DFT results

Q: What does r²SCAN give for Ca_{i} migration in monoclinic HfO2 (#14) (path: the lowest for long-range travel within one plane, charge +2) (remark: a rival form or path lies close; not checked against measurements)?
A: The volume of migration, defined as +∂E_m/∂p is 8.8 Å3, the strain derivative of the migration barrier for biaxial strain in the (001) plane (tensile positive) is -75 meV/% and the change in migration barrier per unit tensile strain, uniaxial stress along [100] is -71 meV/%.